According to HSE06 on r²SCAN+rVV10 geometries, a freestanding Hf0.5Zr0.5O2 membrane with (101) faces and 8 cation layers, derived from the polar oIII polymorph (Pca2_1) (polar axis c, Hf and Zr in alternate planes, at -1.5% biaxial strain, with 1 × (OH⁻ added on the positive face and H⁺ added on the negative face) per 36 Å² cell) (remark: not checked against measurements; rough, as the bare film leaves this phase) has an adsorption energy ΔE_ads of H2O on the bare slab, normalized per pair of surface charges added (negative if stabilizing) of -2.820 eV.
According to LDA on r²SCAN+rVV10 geometries, a freestanding ZrO2 membrane with (111) faces and 5 cation layers, derived from the polar oIII polymorph (Pca2_1) (polar axis c, with 5 H2O taken up on each face per 46 Å² cell) (remark: the same calculation in r2SCAN+rVV10 missed its lab check; includes the effect of the field from its faces' net charge) has an adsorption energy per H2O relative to the bare film (negative if favorable) of -1.442 eV.
According to r²SCAN+rVV10, a freestanding HfO2 membrane with (110) faces and 4 cation layers, derived from the tetragonal P42/nmc polymorph (indexed on a 3.6 × 3.6 × 5.2 Å cell, with 2 × (O replaced by 2 F) on each face per 26 Å² cell) (remark: not checked against measurements; the film left that phase as it relaxed, and what it became depends on the search; the bare film was held to its symmetry) has a reaction energy ΔEr of the pristine film with HF, releasing H2O, per O replaced by 2 F (negative if favourable) of -3.351 eV.